transition-state theory on HSE06-D3(BJ)//r2SCAN+rVV10 run on α-cristobalite SiO2(101) with 4.9 ≡Si-OH per nm² (one OH per surface Si bearing it), etch step (*NH)(*O)2SiF + HCl(g) → (*O)2SiClF···*NH2 (HCl adding across the Si-N back bond; NH in place of one of the site's O neighbours), 1.63 nm² supercell (remark: r2SCAN+rVV10 missed its lab check on barriers) finished: log10 of the rate of crossing the barrier in s⁻¹ (from the gas at 1 Torr, per free site, 25 °C) = -6.0, log10 of the rate of crossing the barrier in s⁻¹ (from the gas at 1 Torr, per free site, 250 °C) = -2.5, log10 of the rate of crossing the barrier in s⁻¹ (from the gas at 1 Torr, per free site, 600 °C) = -0.6, log10 of the rate constant of crossing the barrier in s⁻¹ (from the adsorbed state, 25 °C) = -2.0, log10 of the rate constant of crossing the barrier in s⁻¹ (from the adsorbed state, 250 °C) = 3.9, log10 of the rate constant of crossing the barrier in s⁻¹ (from the adsorbed state, 600 °C) = 6.9
transition-state theory on rev-vdW-DF2//r2SCAN+rVV10 run on Si(100)-(2×1):H with one H on each dimer atom, etch step H2O2(g) → H2O (near the surface, with no covalent bond to it) + O (on a further Si and a further Si), with the surface's Si-Si parted (the first reaction of H2O2 near the Si-Ge back bond of (*Ge)2(*SiH)SiH; Ge in place of two of the site's Si neighbours), 1.18 nm² supercell (remark: r2SCAN+rVV10 missed its lab check on barriers; another bond may react more easily) finished: log10 of the rate of crossing the barrier in s⁻¹ (from the gas at 1 Torr, per free site, 25 °C) = -3.6, log10 of the rate of crossing the barrier in s⁻¹ (from the gas at 1 Torr, per free site, 250 °C) = -1.2, log10 of the rate of crossing the barrier in s⁻¹ (from the gas at 1 Torr, per free site, 600 °C) = 0.3, log10 of the rate constant of crossing the barrier in s⁻¹ (from the adsorbed state, 25 °C) = 2.7, log10 of the rate constant of crossing the barrier in s⁻¹ (from the adsorbed state, 250 °C) = 6.6, log10 of the rate constant of crossing the barrier in s⁻¹ (from the adsorbed state, 600 °C) = 8.6